CoPtNiAl3 (space group P4/mmm) was studied in r2SCAN+rVV10, where its density of electronic states g(E) within roughly 0.4 eV on either side of the Fermi level equals 0.414 states/eV per atom.
A (100)-oriented slab of NiRb2H4 (about 9 Å thick, orientation given in the ordered crystal's axes, with fluorine in place of the outermost hydrogen) was studied in PBEsol, where its E_vac − E_CBM equals 2.6 eV.
A sodium-for-cadmium substitution in CdCu2GeS3Se (space group Cm, No. 8) (1-in-4 replacement) was studied in r2SCAN, where its energy of substitution equals -0.5 eV.
Bi2S3 (space group R-3c, No. 167) was studied in HSE06, where its E_form equals -0.3 eV per atom. Experiment gives Bi2S3 (orthorhombic, Pnma) a formation enthalpy of -143.1 kJ/mol (298 K).
Neutral carbon in an interstitial position in SnTi8 (space group I4/mmm, No. 139) (27-site supercell) was studied in r2SCAN, where its maximum host-atom displacement equals 0.092 Å.
Within rigid-ion Morse (force field), ZrMgO3 (space group I4/mcm, No. 140) is found to have a volume of 13 Å^3/atom.
Within BLYP, a gallium-for-lithium substitution in Mg2BaLi2Si2 (space group R-3m, No. 166) (1-in-14 replacement) (remark: doubtful: it includes the strain energy of another functional's geometry) is found to have an energy of substitution of 0.5 eV.
Within HSE06, a neutral vacancy on the platinum sublattice in Pt2B (space group Fddd, No. 70) (B-rich case, periodic cell with 24 atoms) (remark: doubtful: it includes the strain energy of another functional's geometry) is found to have an E_f of 1.2 eV.
the (001) CrNb4N5 surface (space group I4/m, No. 87) (t_film = 8.6 Å) was studied in r2SCAN+rVV10, where its work function equals 3.1 eV.
Within HSE06, the (100) Ga2PdPtCa surface (space group P4/nmm, No. 129) (t_film = 4.1 Å) (remark: doubtful: it includes the strain energy of another functional's geometry) is found to have a γ_surf of 1.0 J/m².
the (010) Bi4Ga4CdS surface (space group R3m, No. 160) (t_film = 8.9 Å) was studied in HSE06, where its theoretical min. direct gap equals 0.987 eV.
Within r2SCAN+rVV10, the (001) AlGa2ScO6 surface (space group C2/c, No. 15) (t_film = 10.3 Å) is found to have a theoretical Eg of 3.1 eV.